[PBEsol] Pt3P2 (space group P-4m2, #115), lattice fixed to that of Rh3P2: ρ0λ along c = 15.65 10⁻¹⁶ Ω m²
[r2SCAN] Ru2Ag (space group R32): ρ0λ along c = 12.54 10⁻¹⁶ Ω m²
[r2SCAN] BaAgZnAs2 (space group I-4m2), on the lattice of BaCuZnAs2: ρ0λ along c = 19.94 10⁻¹⁶ Ω m²
[PBEsol] V2CuSi (space group P4/mmm), on the lattice of V2CuAl: ρ0λ along c = 14.81 10⁻¹⁶ Ω m²
[PBEsol] Ti2PtAgAl2 (space group P-6m2, #187): ρ0λ along c = 4.627 10⁻¹⁶ Ω m²
[PBEsol] Ga3NAs2 (space group P3m1, #156): ρ0λ along c = 135.1 10⁻¹⁶ Ω m²
[PBEsol] AlB2-type MgB2 (space group P6/mmm): ρ0λ along c = 10.58 10⁻¹⁶ Ω m²
[r2SCAN] BaPdP (space group P63/mmc, #194): ρ0λ along c = 139.3 10⁻¹⁶ Ω m²
[r2SCAN] PdNiGe (space group P4/nmm): ρ0λ along c = 31.72 10⁻¹⁶ Ω m²
[PBEsol] ScSnO2 (space group R-3m, #166), lattice fixed to that of InSnO2: ρ0λ along c = 368.9 10⁻¹⁶ Ω m²
[PBEsol] BaAu2Ga (space group R-3m, #166), lattice fixed to that of BaCu2Ga: ρ0λ along c = 28.26 10⁻¹⁶ Ω m²
[r2SCAN] CaPd3Au2 (space group P6/mmm, #191): ρ0λ along c = 12.02 10⁻¹⁶ Ω m²